First-principles data

Crystal  Symmetry  Case  Theory  Remark  Result
cubic Zn4Te3Se  P-43m  -  PET-OMAD-S (machine-learned potential)  -  incompressibility 51 GPa
orthorhombic Ru2MoSi6  Immm  -  PET-OMat-S (machine-learned potential)  -  min. optical phonon freq. at Γ (imag. as negative) 100.8 cm⁻¹
monoclinic NaLa2TaO6  P2_1/c  -  PBEsol  -  crystallographic density Dx 6.996 g/cm^3; average nearest-neighbor distance 2.096 Å; cell length a 5.658 Å; b-axis lattice constant 5.961 Å; c-axis lattice parameter 9.822 Å; conventional unit-cell parameter β 124.1 degrees
In4PAs2Sb  Cm  -  PBEsol  -  E_form -0.1 eV atom⁻¹
orthorhombic Na2NiO2  Immm  ε_[100] = +3%, uniaxial  PBEsol  without LO-TO splitting  highest-frequency Γ mode without LO–TO splitting 586 cm⁻¹
rhombohedral Ga3B2Sb5  R3m  -  vdW-DF2  -  atomic volume 28 Å^3/atom
orthorhombic Mn2FePtNi4  Pmm2  (010) biaxial strain, ε = -3%  r2SCAN  -  total magnetic moment per atom 1.6 μB per atom
cubic MoOs2Al  Fm-3m  -  LDA  -  elastic stiffness coefficient c44 145.9 GPa; polycrystalline Poisson's ratio ν (Hill average) 0.326; longitudinal acoustic velocity (polycrystalline average) 5.670 km s⁻¹; transverse sound velocity vt of the polycrystalline aggregate 2.881 km s⁻¹; θD^el 398.8 K
Cs2MnS2  Ibam  -1.5% uniaxial strain along [001]  PBEsol  -  total magnetic moment per atom 1.0 μB per atom
rock-salt YBi  Fm-3m  -  PBE  -  atomic volume 32 Å^3/atom
rhombohedral Mg3ZnO4  R-3m  (0001) biaxial strain, ε = -1%  PBE  -  direction-averaged hole mass mh (harmonic mean) 1.109 m_e; strain energy per atom 2.416 meV atom⁻¹; average in-plane normal stress (+ tensile, − compressive) -3.736 GPa
rhombohedral YInN2  R-3m  pressure: 1.5 GPa  GW (G₀W₀@PBE)  -  calculated electronic band gap 2.4 eV